Computed values

crystal & space group & case & functional & remark & result \\
\hline
Hf$_3$Se$_2$ (001) & I4/mmm & - & RPBE & - & DFT-RPBE adsorption energy E$_{ads}$ of H 0.74 eV; OOH adsorption energy (RPBE) 3.732 eV; H adsorption energy minus OOH adsorption energy (RPBE) -2.99 eV \\
ZrCuSn & Pnma & (010) surface, slab: large & RPBE & - & DFT-RPBE adsorption energy E$_{ads}$ of H -0.90 eV \\
NbZr (001) & P4/nmm & - & RPBE & - & DFT-RPBE adsorption energy E$_{ads}$ of H -0.528 eV \\
GaZr$_3$O (010) & Cmcm & slab: large & RPBE & - & DFT-RPBE adsorption energy E$_{ads}$ of H -0.95 eV \\
BeCu$_3$S$_4$ (110) & I$\bar{4}$2m & - & RPBE & - & DFT-RPBE adsorption energy E$_{ads}$ of H -0.40 eV; OH adsorption energy (RPBE) 0.49 eV; H adsorption energy minus OH adsorption energy (RPBE) -0.90 eV \\
Mn$_4$As$_3$ (20$\bar{1}$) & C2/m & - & RPBE & - & DFT-RPBE adsorption energy E$_{ads}$ of H -0.07 eV; DFT-RPBE adsorption energy E$_{ads}$ of Cl -1.39 eV; hydrogen adsorption energy minus chlorine adsorption energy calculated with the RPBE functional 1.32 eV \\
palladseite (Pd$_{17}$Se$_{15}$) & - & (100) surface & RPBE & - & DFT-RPBE adsorption energy E$_{ads}$ of H 0.09 eV; OH adsorption energy (RPBE) 0.78 eV; H adsorption energy minus OH adsorption energy (RPBE) -0.69 eV \\
SnAu$_6$Cs$_{12}$ (100) & Im$\bar{3}$ & - & RPBE & relaxed again to an a axis 7% longer than its try's & DFT-RPBE adsorption energy E$_{ads}$ of H -0.11 eV \\
AlZr$_2$N MAX phase (10$\bar{1}$0) & - & - & RPBE & - & DFT-RPBE adsorption energy E$_{ads}$ of H -0.76 eV; OH adsorption energy (RPBE) -1.762 eV; H adsorption energy minus OH adsorption energy (RPBE) 1.00 eV \\
Al$_6$MnSi$_2$ (10$\bar{1}$0) & P$\bar{6}$2m & - & RPBE & - & DFT-RPBE adsorption energy E$_{ads}$ of H -0.29 eV \\
Zr8C3O2 & C2/m & (100) surface & RPBE & - & DFT-RPBE adsorption energy E$_{ads}$ of H -1.26 eV \\
SmCoGa$_2$(131) surface & Cmmm & - & RPBE & - & DFT-RPBE adsorption energy E$_{ads}$ of H -0.43 eV; DFT-RPBE adsorption energy E$_{ads}$ of S -1.99 eV; hydrogen adsorption energy minus sulfur adsorption energy calculated with the RPBE functional 1.56 eV \\
NiVSi (210) & Pnma & - & RPBE & - & DFT-RPBE adsorption energy E$_{ads}$ of H -0.65 eV; DFT-RPBE adsorption energy E$_{ads}$ of N -0.98 eV; hydrogen adsorption energy minus nitrogen adsorption energy calculated with the RPBE functional 0.33 eV \\
Cu$_3$Pt$_4$Si (114) & I4/mmm & - & RPBE & - & DFT-RPBE adsorption energy E$_{ads}$ of H -0.42 eV \\
CoNi$_4$Li$_3$O$_8$ (11$\bar{1}$) & C2/m & - & RPBE & - & DFT-RPBE adsorption energy E$_{ads}$ of H -0.76 eV; DFT-RPBE adsorption energy E$_{ads}$ of O 2.09 eV; hydrogen adsorption energy minus oxygen adsorption energy calculated with the RPBE functional -2.85 eV \\
Au$_5$Pd$_5$Er$_2$ & C2/m & - & RPBE & - & DFT-RPBE adsorption energy E$_{ads}$ of H -0.30 eV \\
Ca2Pt4As2P & I-4m2 & (114) surface & RPBE & - & DFT-RPBE adsorption energy E$_{ads}$ of H -0.10 eV; CO adsorption energy (RPBE) -1.078 eV; H adsorption energy minus CO adsorption energy (RPBE) 0.98 eV \\
Pt$_7$ScGe$_2$ (001) & I4/mmm & - & RPBE & - & DFT-RPBE adsorption energy E$_{ads}$ of H -0.31 eV; DFT-RPBE adsorption energy E$_{ads}$ of S -1.681 eV; hydrogen adsorption energy minus sulfur adsorption energy calculated with the RPBE functional 1.37 eV \\
RhBaAs$_2$ (010) & Cmcm & - & RPBE & - & DFT-RPBE adsorption energy E$_{ads}$ of H -0.40 eV; OH adsorption energy (RPBE) -0.73 eV; H adsorption energy minus OH adsorption energy (RPBE) 0.33 eV \\
Hg$_3$Zr$_5$ (104) & P4/mmm & slab: large & RPBE & - & DFT-RPBE adsorption energy E$_{ads}$ of H -1.01 eV \\
Pt$_2$Si (diplatinum silicide) & P$\bar{6}$2m & (11$\bar{2}$1) surface & RPBE & - & DFT-RPBE adsorption energy E$_{ads}$ of H -0.395 eV; CO adsorption energy (RPBE) -1.37 eV; H adsorption energy minus CO adsorption energy (RPBE) 0.98 eV \\
Cu2HgGeTe3Se & Cm & (001) surface & RPBE & relaxed again to a volume 10% larger than its try's & DFT-RPBE adsorption energy E$_{ads}$ of H 0.80 eV \\
Pt$_3$Ge (101) & I4/mcm & slab: large & RPBE & - & DFT-RPBE adsorption energy E$_{ads}$ of H -0.43 eV; DFT-RPBE adsorption energy E$_{ads}$ of O 1.46 eV; hydrogen adsorption energy minus oxygen adsorption energy calculated with the RPBE functional -1.90 eV \\
SnMnPd$_2$ (110) & Fm$\bar{3}$m & - & RPBE & - & DFT-RPBE adsorption energy E$_{ads}$ of H -0.19 eV \\